Computed values

compound & case & functional & remark & ¹⁷O C_Q [MHz] \\
\hline
amorphous InGaZnO4 (cooled at 270 K/ps) & O atom (bonded to 2 In, 1 Ga and 1 Zn at 1.85 to 2.57 Å), defect-free, quenched sample 6 & r2SCAN with semicore states & such values missed their lab check; a learned potential made the glass & 2.10 \\